[r²SCAN+rVV10] PbLu4Se3 in I4/mmm: ΔEf = -1.52 eV per atom
[r²SCAN+D4] Ge2Si5H2 in Aem2: interlayer slip barrier per unit area = 1.11 meV Å⁻², energy barrier for interlayer sliding at the more resistant gap if two exist = 1.11 meV Å⁻²
[r2SCAN meta-GGA] TiAlN2 (001) in P4/mmm (remark: on the AlN side of (001), O next to Al, H to N): H2O dissociated-state energy with the fragments next to each other (r2SCAN meta-GGA) = -1.20 eV
[r2SCAN meta-GGA] Sn2Pd3Ge in P2_1/c: volume per atom = 18.4 Å3/atom
[HSE06, as a correction to r²SCAN+rVV10] MgCs2SiTe4 (110) in I-42m: HSE06 ionisation potential (IP) = 3.48 eV, electron affinity χ of the lowest-energy surface calculated with HSE06 = 1.24 eV
[G0W0 with spin-orbit coupling] InAlO3 in R3c: calculated bandgap = 4.80 eV
[rev-vdW-DF2] antimony telluride in C2/m: net magnetization = 0.00 μB/atom
[r2SCAN meta-GGA] MnGa15As15Se in Cm (remark: the magnetic order is undecided): max. atomic moment = 3.79 Bohr magnetons, saturation magnetization = 0.00 T, absolute spin polarisation at the Fermi level = 0.00 %, energy of the lowest non-ferromagnetic order relative to the ferromagnetic state = -4 meV per magnetic atom